DFT results

Task: estimate the HSE06 result for tetragonal NaAgIn₂Te₄ (#121).
Answer: volume per atom 36 Å^3/atom

Q: What does MEAM (force field) give for V8Ni (I4/mmm)?
A: The volume per atom is 13 Å^3/atom.

Task: estimate the r²SCAN+D4 result for CdZn2S2Se (R3m).
Answer: volume per atom 22 Å^3/atom

Task: estimate the rVV10 result for Hf2Zr3Se10 (C2/m).
Answer: volume per atom 26 Å^3/atom

Task: estimate the rMS-RPBEl result for monoclinic HfZr₂TiS₂O₆ (#5).
Answer: volume per atom 17 Å^3/atom

Task: estimate the r2SCAN result for triclinic V₂WSiGe₅ (#1).
Answer: volume per atom 14 Å^3/atom

Q: What does PBEsol give for triclinic BaSr₃Sb₄H₄ (#1)?
A: The volume per atom is 25 Å^3/atom.

Task: estimate the HSE06 result for MgZnGe2P4 (I-4).
Answer: volume per atom 21 Å^3/atom